Simulation summary

## HfMn6Ga4Al2 in Immm
DFT (PBE) results
volume per atom: 13.9 Å³ per atom

## KFe2As2 in I4/mmm, -0.5% uniaxial strain along [100]
DFT (PBEsol) results
volume per atom: 18.8 Å³ per atom

## NiPdCoFe in Pmmm, no. 47, +1.5% uniaxial strain along [010]
EAM (force field) results
volume per atom: 12.3 Å³ per atom

## AlGaLi2O4 in P-3m1, no. 164
MACE-MPA-0 (machine-learned potential) results
enthalpy of formation: -2.25 eV atom⁻¹